Crystal & Functional & Remark & 0 K thermochemical threshold energy [eV] \\
\hline
the gas-phase dissociative ionization e⁻ + GeH3F → GeH2F + H⁺ + 2 e⁻ & ωB97M-V//ωB97X-D3(BJ) & not checked against measurements & 16.99 \\